clean (010)-oriented NiSi surface (Pnma convention, b shorter than a and c), Cl atom (bonded to Ta, and to Ni of the surface; Cl-Ta 2.44 Å, Cl-surface Ni 2.31 Å) of intact adsorbed TaCl5, 0.89 nm⁻² coverage | r²SCAN ΔSCF on r²SCAN+rVV10 geometries (remark: not checked against measurements; the thin slab distorts; the surface is metastable, as it has a lower form; at best metastable, as a reacted form is lower) | core-level Cl 2p3/2 binding-energy shift (relative to Cl bonded to Ta in gaseous TaCl5, 2.27 Å from its heavy neighbour, after adding the adsorbate-free surface's work function): -2.74 eV | initial-state part of the Cl 2p3/2 shift (relative to Cl bonded to Ta in gaseous TaCl5, 2.27 Å from its heavy neighbour, after adding the adsorbate-free surface's work function): -0.47 eV | final-state (screening) part of the Cl 2p3/2 shift (relative to Cl bonded to Ta in gaseous TaCl5, 2.27 Å from its heavy neighbour, after adding the adsorbate-free surface's work function): -2.27 eV
bare Mo(110), Cl atom (in Cl4Ta; bonded to Ta, and to Mo of the surface; one of 2 alike) of the adsorbed product of the step TaCl5 → TaCl4* + Cl*, coverage 0.89 per nm² | r²SCAN ΔSCF on r²SCAN+rVV10 geometries (remark: not checked against measurements; the product may have lower forms) | core-level Cl 2p3/2 binding-energy shift (relative to Cl bonded to Ta in gaseous TaCl5, the mean over its unlike such atoms, after adding the adsorbate-free surface's work function): -2.23 eV | initial-state part of the Cl 2p3/2 shift (relative to Cl bonded to Ta in gaseous TaCl5, the mean over its unlike such atoms, after adding the adsorbate-free surface's work function): 0.08 eV | final-state (screening) part of the Cl 2p3/2 shift (relative to Cl bonded to Ta in gaseous TaCl5, the mean over its unlike such atoms, after adding the adsorbate-free surface's work function): -2.31 eV
bare Ge(100), with buckled dimers (p(2×2)), Cl atom (in CH3AlCl; bonded to Al) of reacted AlMe2Cl (split into CH3AlCl (on Ge) and CH3 (on Ge)), coverage 0.78 per nm² | PBEsol ΔSCF on r²SCAN+rVV10 geometries (remark: not checked against measurements; other products may be lower) | core-level Cl 2p3/2 binding-energy shift (relative to Cl bonded to Al in gaseous AlMe2Cl): -2.11 eV
α-cristobalite SiO$_{2}$(101) surface with 4.9 single silanol groups per nm², Cl atom (in Cl2HMoO2; bonded to Mo; accepting an H bond from O; one of 2 alike) of the adsorbed product of the step O-MoOCl3* + H2O → O-MoOCl2(OH)* + HCl (earlier: MoOCl4 binds at O-H and loses Cl as HCl), 0.61 nm⁻² coverage | r²SCAN ΔSCF on r²SCAN+rVV10 geometries (remark: not checked against measurements; the product may have lower forms) | core-level Cl 2p3/2 binding-energy shift (relative to Cl bonded to Mo in gaseous MoOCl4): -1.39 eV | initial-state part of the Cl 2p3/2 shift (relative to Cl bonded to Mo in gaseous MoOCl4): -1.06 eV | final-state (screening) part of the Cl 2p3/2 shift (relative to Cl bonded to Mo in gaseous MoOCl4): -0.33 eV
bare MgO(100), Cl atom (bonded to Al) of intact adsorbed AlCl3, coverage 0.71 per nm² | r²SCAN ΔSCF on r²SCAN+rVV10 geometries (remark: not checked against measurements) | core-level Cl 2p3/2 binding-energy shift (relative to Cl bonded to Al in gaseous AlCl3): -2.65 eV | initial-state part of the Cl 2p3/2 shift (relative to Cl bonded to Al in gaseous AlCl3): -1.63 eV | final-state (screening) part of the Cl 2p3/2 shift (relative to Cl bonded to Al in gaseous AlCl3): -1.02 eV
clean CoSi$_{2}$(111) surface with Si–Co–Si trilayer termination, Cl atom (bonded to Si and Co of the surface) of reacted SiMe2Cl2 (split into C2H6ClSi (on Co) and Cl (on Co and Si)), 0.91 nm⁻² coverage | r²SCAN ΔSCF on r²SCAN+rVV10 geometries (remark: not checked against measurements; other products may be lower) | core-level Cl 2p3/2 binding-energy shift (relative to Cl bonded to Si in gaseous SiMe2Cl2, after adding the adsorbate-free surface's work function): -1.72 eV | initial-state part of the Cl 2p3/2 shift (relative to Cl bonded to Si in gaseous SiMe2Cl2, after adding the adsorbate-free surface's work function): 1.44 eV | final-state (screening) part of the Cl 2p3/2 shift (relative to Cl bonded to Si in gaseous SiMe2Cl2, after adding the adsorbate-free surface's work function): -3.16 eV
TiN(111), with a full layer of O in the places of the next N, and H on one O in three, Cl atom (bonded to Ti of the surface; accepting an H bond from O; one of 2 alike) of reacted Cl2 (split into 2 × Cl (on Ti)), coverage 1.08 per nm² | RPBE ΔSCF on r²SCAN+rVV10 geometries (remark: not checked against measurements; an idealized termination; other products may be lower) | core-level Cl 2p3/2 binding-energy shift (relative to Cl bonded to Cl in gaseous Cl2, after adding the adsorbate-free surface's work function): -5.96 eV
clean (110)-oriented NiAl surface, Cl atom (bonded to Al and Ni of the surface) of reacted SiMe2Cl2 (split into C2H6ClSi (on Al and Ni) and Cl (on Al and Ni)), 1.08 nm⁻² coverage | r²SCAN ΔSCF on r²SCAN+rVV10 geometries (remark: not checked against measurements; other products may be lower) | core-level Cl 2p3/2 binding-energy shift (relative to Cl bonded to Si in gaseous SiMe2Cl2, after adding the adsorbate-free surface's work function): -2.45 eV | initial-state part of the Cl 2p3/2 shift (relative to Cl bonded to Si in gaseous SiMe2Cl2, after adding the adsorbate-free surface's work function): 0.70 eV | final-state (screening) part of the Cl 2p3/2 shift (relative to Cl bonded to Si in gaseous SiMe2Cl2, after adding the adsorbate-free surface's work function): -3.15 eV
Ir(111)-(2×2) with 0.25 ML of O in fcc sites, Cl atom (bonded to 2 Ir of the surface) of reacted SiMeCl3 (split into CH3Cl2Si (on Ir and O) and Cl (on Ir)), 0.98 nm⁻² coverage | r²SCAN ΔSCF on r²SCAN+rVV10 geometries (remark: not checked against measurements; other products may be lower) | core-level Cl 2p3/2 binding-energy shift (relative to Cl bonded to Si in gaseous SiMeCl3, after adding the adsorbate-free surface's work function): -2.49 eV | initial-state part of the Cl 2p3/2 shift (relative to Cl bonded to Si in gaseous SiMeCl3, after adding the adsorbate-free surface's work function): 1.12 eV | final-state (screening) part of the Cl 2p3/2 shift (relative to Cl bonded to Si in gaseous SiMeCl3, after adding the adsorbate-free surface's work function): -3.61 eV
clean C54-TiSi$_{2}$(001), Cl atom (in Cl3Ti; bonded to Ti, and to Ti of the surface; one of 3 alike) of reacted TiCl4 (split into Cl3Ti (on Si and Ti) and Cl (on Ti)), 0.64 nm⁻² coverage | RPBE ΔSCF on r²SCAN+rVV10 geometries (remark: not checked against measurements; the thin slab distorts; the surface is metastable, as it has a lower form; other products may be lower) | core-level Cl 2p3/2 binding-energy shift (relative to Cl bonded to Ti in gaseous TiCl4, after adding the adsorbate-free surface's work function): -2.99 eV
hydroxyl-terminated α-Al$_{2}$O$_{3}$(0001) at a bridging OH coverage of 15.3 nm⁻², Cl atom (in ClH2Si; bonded to Si; accepting an H bond from O) of the adsorbed product of the step O-H* + SiH2Cl2 → O-SiH2Cl* + HCl, 0.73 nm⁻² coverage | HSE06 ΔSCF on r²SCAN+rVV10 geometries (remark: not checked against measurements; the product may have lower forms) | core-level Cl 2p3/2 binding-energy shift (relative to Cl bonded to Si in gaseous SiH2Cl2): -2.17 eV
pristine Pd(111), Cl atom (in ClMoO2; bonded to Mo, and to Pd of the surface) of the adsorbed product of the step MoO2Cl2 → MoO2Cl* + Cl*, 0.95 nm⁻² coverage | PBEsol ΔSCF on r²SCAN+rVV10 geometries (remark: not checked against measurements; the product may have lower forms) | core-level Cl 2p3/2 binding-energy shift (relative to Cl bonded to Mo in gaseous MoO2Cl2, after adding the adsorbate-free surface's work function): -2.70 eV
fully H-covered Si(110) (one terminal H per top Si), Cl atom (in Cl3Hf; bonded to Hf; one of 3 alike) of the adsorbed product of the step Si-H* + HfCl4 → Si-HfCl3* + HCl, 0.80 nm⁻² coverage | r²SCAN ΔSCF on r²SCAN+rVV10 geometries (remark: not checked against measurements; the product may have lower forms) | core-level Cl 2p3/2 binding-energy shift (relative to Cl bonded to Hf in gaseous HfCl4): -1.74 eV | initial-state part of the Cl 2p3/2 shift (relative to Cl bonded to Hf in gaseous HfCl4): -0.20 eV | final-state (screening) part of the Cl 2p3/2 shift (relative to Cl bonded to Hf in gaseous HfCl4): -1.54 eV
HfO$_{2}$(-111) (monoclinic, hydroxylated, 2.3 terminal OH nm⁻² + 2.3 bridging OH nm⁻²), Cl atom (bonded to Hf of the surface) of reacted HfCl4 (split into Cl3Hf (on Hf and O) and Cl (on Hf)), 0.76 nm⁻² coverage | r²SCAN ΔSCF on r²SCAN+rVV10 geometries (remark: not checked against measurements; other products may be lower) | core-level Cl 2p3/2 binding-energy shift (relative to Cl bonded to Hf in gaseous HfCl4): -3.57 eV | initial-state part of the Cl 2p3/2 shift (relative to Cl bonded to Hf in gaseous HfCl4): -2.30 eV | final-state (screening) part of the Cl 2p3/2 shift (relative to Cl bonded to Hf in gaseous HfCl4): -1.27 eV
clean (110)-oriented RuAl surface, Cl atom (bonded to Al and 2 Ru of the surface) of reacted TiCl4 (split into Cl3Ti (on Al and Ru) and Cl (on Al and Ru)), 1.00 nm⁻² coverage | PBEsol ΔSCF on r²SCAN+rVV10 geometries (remark: not checked against measurements; other products may be lower) | core-level Cl 2p3/2 binding-energy shift (relative to Cl bonded to Ti in gaseous TiCl4, after adding the adsorbate-free surface's work function): -2.28 eV
Ru(0001), with a quarter layer of O in hcp hollows (2×2), Cl atom (in Cl3MoO; bonded to Mo) of reacted MoOCl4 (split into Cl3MoO (on O and Ru) and Cl (on Ru)), coverage 0.99 per nm² | RPBE ΔSCF on r²SCAN+rVV10 geometries (remark: not checked against measurements; other products may be lower) | core-level Cl 2p3/2 binding-energy shift (relative to Cl bonded to Mo in gaseous MoOCl4, after adding the adsorbate-free surface's work function): -3.11 eV